First-principles data

| Formula | Case | Theory | Remark | Transition-state energy (relative to the separated reactants) [eV] | Activation barrier (from the adsorbed state) [eV] | Shift of the transition-state energy by the inhibitor (inhibited less uninhibited surface, each at its best site) [eV] | Reaction energy (from the separated reactants to the adsorbed products) [eV] | Reaction energy (from the separated reactants to the separated products) [eV] |
|---|---|---|---|---|---|---|---|---|
| amorphous HfO2 with 6.7 OH per nm² | reaction O-H* + Hf(OiPr)4 → O-Hf(OiPr)3* + iPrOH (Hf(OiPr)4 = tetraisopropoxohafnium) at a full inhibitor layer of (dimethylamino)trimethylsilane (bound by SiMe3(NMe2) + H* → SiC3H9* + C2H7N; 2.5 per nm²), less one molecule per cell,, 1.19 nm² cell | HSE06-D3(BJ)//r2SCAN+rVV10 | not checked against measurements; one patch of a glass that a learned potential made | -1.24 | 0.18 | 1.46 | -1.42 | -1.02 |